We ran hybrid DFT (HSE06) on the point defect W_{i} in monoclinic hafnium oxide in P21/c (charge -1, spin 1/2, about C1 symmetry, nucleus: Hf with 7 O at 2.04 to 2.23 Å, 5.24 Å from the atom with the most spin) (remark: hardly checked against measurements for such a metal; the isotropic part lacks core polarization) and found that its Hf-177 isotropic HFCC is 12.4 MHz and its ¹⁷⁷Hf anisotropic hyperfine parameter b (A∥ = a + 2b) is 1.04 MHz.